Simulation summary

Sr3Ca3HfO8 in C2/m, +2% strain along [001], no Poisson relaxation | CHGNet 0.3.0 (machine-learned potential) | energy difference ΔE with respect to the unstrained lattice: 2.702 meV atom⁻¹ | longitudinal stress in uniaxial tension (+) or compression (−): 2.626 GPa
C2H6Hg in P21/c | Hartree-Fock | theoretical direct band gap: 11.47 eV